Computed values

Task: estimate the r2SCAN+rVV10 result for a surface Ga atom (bonded to 5 O; 1.7 Å below the adsorbate-free surface's top heavy atom) beside reacted AlMe3 (split into C2H6Al (on Ga and O) and CH3 (on Ga)) on pristine β-Ga2O3(010) (at a coverage of 0.73/nm²) (remark: the surface is metastable, as it has a lower form; other products may be lower).
Answer: shortest Ga–O bond 1.83 Å and longest Ga–O bond length 2.12 Å